Calculated properties

Ru(0001), with a quarter layer of O in hcp hollows (2×2), after adsorbing 4.0 Cl per nm², 1.01 nm² cell
functional: r²SCAN+rVV10
remark: a rebuilt layer, which a real surface needn't reach; from a provisional projection
mean ICOHP of the intact back bonds to O, Ru before the modification (surface Ru bonded to 1 Cl of the added atoms): -1.58 eV
mean ICOHP of the intact back bonds to O, Ru after the modification (surface Ru bonded to 1 Cl of the added atoms): -1.57 eV